When [VOF4(H2O)]⁻(aq) (distorted octahedral coordination, spin singlet) is calculated with ωB97M-V/SMD//B3LYP-D4 with no outer waters, the min. V-F Wiberg bond order (WBO) is 0.63, the largest WBI among the V–F bonds is 0.64, the Wiberg bond order between V and the oxo ligand is 2.07 and the Wiberg bond order between V and coordinated water is 0.10.
We ran ωB97M-V/SMD//B3LYP-D4 with no outer waters on aqueous-phase [VOF3(HF)(H2O)] (distorted octahedral coordination, spin singlet) and found that its min. V-F Wiberg bond order (WBO) is 0.71, its largest WBI among the V–F bonds is 0.76, its Wiberg bond order from V to HF is 0.05, its Wiberg bond order between V and the oxo ligand is 2.14 and its Wiberg bond order between V and coordinated water is 0.31.